compound	case	method	remark	result
Si(100)-2×1 with the dangling bond of every dimer atom saturated by one H	etch step (*Si)2(*SiH)Si(OCH3) + HCl(g) → (*Si)2SiCl(OCH3) + *SiH2 (HCl breaking the Si-Si dimer bond), 1.18 nm² surface cell	HSE06-D3(BJ)//r2SCAN+rVV10	r2SCAN+rVV10 missed its lab check on barriers	E_act (adsorbed reactants → TS) 1.44 eV; E(TS) − E(separated reactants) 1.06 eV; activation energy of the reverse reaction 2.05 eV
clean Ru(0001)	reaction CoCp2 → Co(C5H5)* + C5H5* (dissociative adsorption), 1.01 nm² surface cell	r2SCAN+rVV10	this method missed its lab check on barriers; a lower path may exist; the saddle may be that of another motion	barrier height referenced to the adsorbed state 0.47 eV; apparent activation energy (TS relative to the separated reactants) -1.45 eV; reverse reaction barrier 2.73 eV
hydroxylated α-cristobalite SiO2(101) (4.9 OH/nm², single silanols)	etch step (*O)3SiF + HF(g) + H2O(g) → (*O)2SiF2 + *OH + H2O(g) (HF breaking the Si-O back bond, with H2O as the proton's relay; biaxially strained by -2%), 1.57 nm² surface cell	RPBE//r2SCAN+rVV10	r2SCAN+rVV10 missed its lab check on barriers	E_act (adsorbed reactants → TS) 1.72 eV; E(TS) − E(separated reactants) 1.01 eV; Ea,rev (from adsorbed products) 0.78 eV
Ge(100)-2×1 with the dangling bond of every dimer atom saturated by one Br	etch step (*Ge)2GeBr2 + HCl(g) → (*Ge)GeBr2Cl + *GeH (HCl breaking the Ge-Ge back bond; once the site has reacted with 1 Br2), 1.28 nm² surface cell	HSE06-D3(BJ)//r2SCAN+rVV10	r2SCAN+rVV10 missed its lab check on barriers; includes the strain of a crowded layer; one ligand starts as a bridge to another atom; other bonds change too	E_act (adsorbed reactants → TS) 1.30 eV; E(TS) − E(separated reactants) 1.09 eV; activation energy of the reverse reaction 1.36 eV; overall forward barrier (maximum energy rise between any two states in reaction order) 1.30 eV